First-principles data

According to SevenNet-l3i5 (machine-learned potential), Hg2Zn5S6Se (R3m, rhombohedral) has a bulk modulus of 60 GPa.
According to PBE, RuCo3Si4 (R3, rhombohedral) (+2% biaxial strain in the (0001) plane, other dimensions held) has a density of states within about 0.2 eV of the Fermi level of 0.591 states/eV per atom, a spin polarisation near the Fermi level of -55.06 %, a largest spin moment on one atom of 0.305 μB, an energy relative to the unstrained cell of 12.92 meV/atom and a mean in-plane stress, positive in tension of 8.610 GPa.
At the PET-OMat-S (machine-learned potential) level, BaTeSe (Fmmm, orthorhombic) (remark: without LO-TO splitting) shows a highest zone-center phonon of 223 cm-1.
According to PBE, Co3Pt2Si10 (C2/m) has a density of states within about 0.4 eV of the Fermi level of 0.228 states/eV per atom.
According to MACE-MPA-0+D3(BJ) (machine-learned potential), LiH2N (Pccn, orthorhombic) has a formation energy of -0.6 eV/atom. In experiments on LiH2N (tetragonal, I-4), the formation enthalpy is -182 kJ/mol, or -0.472 eV/atom (298 K).
According to PBEsol, Mg2LaNi9 (R-3m, rhombohedral) has a volume of 13 Å³/atom.
According to LDA, Fe2Co2N (P4/mmm, tetragonal) (+1.6% biaxial strain in the (001) plane, other dimensions held) has a magnetic moment of 1.5 μB/atom.
At the PET-OMat-S+D3(BJ) (machine-learned potential) level, ZrSSe (P3m1) shows a bulk modulus of 40 GPa.
At the PBEsol level, FeIr3Ni2 (P3m1, trigonal) shows a density of states within about 0.2 eV of the Fermi level of 1.466 states/eV per atom.
According to PBEsol, InSc3O6 (Cm, monoclinic) has an electron effective mass of 0.56 m_e.
At the r²SCAN level, ordered Na0.5Li0.5NbO3 (R3, rhombohedral) (-1% biaxial strain in the (0001) plane) shows an electron effective mass of 1.23 m_e.
According to EAM (force field), Ni5Au2 (C2/m, monoclinic) (-2% biaxial strain in the (001) plane) has a volume of 12 Å³/atom.